Simulation summary

1. fcc Co, Hf at a substitutional site (Hf_Co): RPBE site-projected magnetic moment at the solute, μ_solute -0.4 Bohr magnetons, defect-induced change in total magnetic moment -4.5 Bohr magnetons
2. hcp Ti, Pt–vacancy pair (Pt_Ti–V_Ti), at the global minimum of its migration energy profile: r²SCAN site-projected magnetic moment at the solute, μ_solute 0.0 Bohr magnetons, defect-induced change in total magnetic moment 0.2 Bohr magnetons
3. bcc Nb, Fe at a substitutional site (Fe_Nb): RPBE site-projected magnetic moment at the solute, μ_solute 1.0 Bohr magnetons, defect-induced change in total magnetic moment 0.1 Bohr magnetons